Simulation summary

Task: estimate the r2SCAN meta-GGA result for CuCo$_2$AlO$_4$ (space group C2/m) (remark: doubtful: it includes the strain energy of another functional's geometry).
Answer: formation energy -1.25 eV per atom